## amorphous InGaZnO4, Ga atom (with a share of the trapped electrons; neighbours O at 1.86, 1.86 and 1.94 Å; nearest metal Ga at 2.46 Å; 3.51 Å from the defect) at an O vacancy holding one H (charge -1; as H on metal; the missing O was bonded to 2 In and 2 Zn; nearest metals In at 2.0 Å, Zn at 2.0 Å, In at 2.5 Å, Zn at 2.8 Å and Ga at 3.6 Å)
HSE06 ΔSCF on r²SCAN geometries results
remark: not checked against measurements; a learned potential made the glass; it may ionize in a larger cell; metals trap two of the electrons, and in HSE06 such forms are almost never as stable as charge +1; without the cell's charged background, about 0.2 eV higher per unit of positive charge
Ga 2p XPS binding energy shift vs. the mean over Ga atoms in the defect-free film: -1.15 eV